Simulation summary

Compound, Case, Method, Remark, Result
gaseous B(CO)⁻, "triplet, anion of: carbonylboron", ωB97X-D3(BJ), -, B-C distance 1.459 Å
antiparallel bilayer ZrSe2 halfway between the AbC AcB and AbC BaC stackings, "at -2% biaxial strain, sites lettered from the bottom, anions in capitals", optB86b-vdW, "not checked against measurements; rough, as the gap is nearly or fully closed; sensitive to the choice of valence shells", energy relative to AbC AcB stacking 12.52 meV per unit cell; interlayer spacing between the facing atomic planes 3.143 Å